Computed values

Compound & Space group & Functional & Formation energy per atom [eV atom⁻¹] \\
\hline
Sr$_{2}$AuSb & Amm2 & TPSS & -0.88 \\